Calculated properties

Y_i in amorphous TiN, relaxed from the largest voids, mean over sites | r²SCAN (remark: this method missed its lab check; a learned potential made the glass; an estimate, as the glass settled further at some sites; single hops understate the barrier to diffusion) | saddle-point energy of the lowest-barrier hop relative to bulk Y: 1.86 eV
cubic cobalt silicide CoSi2 [Fm-3m, no. 225], randomly placed Pd atoms on Co sites, 12.1 per 100 lattice sites, or 36% of the Co sites, atoms at rest, averaged over directions | LDA + Kubo-Greenwood on PBEsol geometries (remark: the extrapolation to zero broadening is over 20% unsure) | ρ_0: 14.1 μΩ cm | residual resistivity per unit defect concentration: 1.2 μΩ cm per % of sites
amorphous mixed oxide of indium, gallium and zinc in the atomic proportions 5:1:6, O atom (neighbours In at 2.16 Å (which has 5 O), In at 2.19 Å (6 O), In at 2.25 Å (6 O), In at 2.26 Å (6 O)), defect-free, quenched sample 6, 1 eV broadening, energy scale calibrated to ZnO's measured peak | r²SCAN with a full core hole (remark: not checked against measurements; a learned potential made the glass) | σ_peak (O K-edge absorption, 1st of 2 peaks): 1.07 Mb | O K-edge XANES peak height (absolute cross section, 2nd of 2 peaks): 1.14 Mb
bare RuAl(110), ordered monolayer of the carboxylic acid C8H8O2 (R-COOH → RCOO* + ½ H2, R = benzyl), 3.19 molecules per nm², 2 per cell | rev-vdW-DF2 (remark: this kind of calculation missed its lab check; r2SCAN+rVV10's magnetism here may be an artefact; such changes were mostly too negative; a ring has leant over, and binds through its carbons) | work-function modification Δϕ due to the coating: -1.24 eV
bare Cu(111) surface, band of the Mo-O stretch of O bonded to Mo (one mode per cell) at the reacting site after the step MoOCl4 → MoOCl3* + Cl*, 0.9 nm² cell | rev-vdW-DF2 (remark: such values missed their lab check in r2SCAN+rVV10; the product may have lower forms) | harmonic vibrational wavenumber ν̃: 973 1/cm
amorphous InGaZnO4, reaction Zn-O + H2 → Zn-H + H-O of one molecule with one Zn-O bond, at one 2.05 Å bond picked as typical, with the attacked Zn bonded to 5 O, and the leaving O to 2 In and 2 Zn at angles of 94°, 101° and 118° to the bond | r²SCAN on r²SCAN+rVV10 geometries (remark: the same calculation in r2SCAN+rVV10 missed its lab check on reaction energies; a learned potential made the glass; other bonds change too; the search is unsure in glasses with a metal; reducing the cations instead may be far more favourable) | product-state energy with the free molecule plus empty glass as the zero of energy (negative = more stable): 1.38 eV
lone Fe adatom at a square-microfaceted A step on Pd(111) | transition-state theory on PBEsol (remark: the same calculation in r2SCAN+rVV10 missed its lab check on barriers; the adatom is metastable, as it's lower once it enters or rearranges the surface) | on-terrace surface-diffusion hopping rate per path at 25 °C: 1.5e+10 s⁻¹ | on-terrace surface-diffusion hopping rate per path at 100 °C: 4.4e+10 s⁻¹ | on-terrace surface-diffusion hopping rate per path at 250 °C: 1.5e+11 s⁻¹
reactant complex (RC) for RuCl4 + (CH3)3CNH2 → Ru((CH3)3CNH)Cl3 + HCl (protolysis, gas phase), singlet | r²SCAN-D4//ωB97X-D3(BJ) (remark: not checked against measurements; a ground state's spin is unsure; spin-contaminated) | enthalpy change from the free reactants at 298 K: -110.9 kJ/mol
reaction SiH3CH3* → SiH2CH3* + H* on Si-terminated PtSi(011) (axes b < a < c) precovered with 4.4 PF3 per nm², 1.58 nm² cell | r²SCAN+rVV10//rev-vdW-DF2 (remark: the same calculation in rev-vdW-DF2 missed its lab check on clean surfaces' barriers; the layer has a lower arrangement that the search missed; counts from the reactant's rearranged layer; the search may have missed a lower arrangement of the layer) | E_TS(covered) − E_TS(clean), both relative to the gas phase: 0.23 eV
Ru(0001)-(2×2) with 0.25 ML of O in hcp sites, Si atom (bonded to 2 H and 2 N) of intact adsorbed SiH2(NHtBu)2, coverage 0.57 per nm² | r²SCAN on r²SCAN+rVV10 geometries (remark: at best metastable, as a reacted form is lower) | Bader charge on Si in the ground state: 2.85 e | Bader charge on core-ionised Si, counting the hole's positive charge: 2.29 e | number of electrons gained by the adsorbate on core-hole formation from Bader analysis, which overestimates the charge transfer: 0.48
amorphous InZnO_x (In/Zn = 1/2), O atom (neighbours Zn at 1.98 Å (which has 4 O), In at 2.18 Å (5 O), In at 2.23 Å (6 O), Zn at 2.24 Å (3 O); 3.2 Å from the defect) at an O vacancy (charge 0; the missing O was bonded to 3 Zn; nearest metals Zn at 1.5 Å, Zn at 1.7 Å, Zn at 1.7 Å, Zn at 2.9 Å and Zn at 3.2 Å), 1 eV broadening, energy scale calibrated to ZnO's measured peak | r²SCAN with a full core hole (remark: not checked against measurements; a learned potential made the glass) | σ_peak (O K-edge absorption, 1st of 2 peaks): 1.17 Mb | O K-edge XANES peak height (absolute cross section, 2nd of 2 peaks): 0.44 Mb
alpha-cristobalite SiO2 (101) surface carrying 4.9 × 10¹⁴ single silanols/cm², gain peak (mostly the bend of OH bonded to Hf and O) in the infrared difference spectrum (after less before, reacting groups only, field normal to the surface, 20 cm-1 line width) of the step O-HfCl3* + H2O2 → O-HfCl2(OOH)* + HCl (earlier: HfCl4 binds at O-H and loses Cl as HCl), 1.6 nm² cell | r²SCAN+rVV10 (remark: not checked against measurements; the product may have lower forms) | per-cell gain in infrared absorption intensity, given as that of one equally tall line: 14 km/mol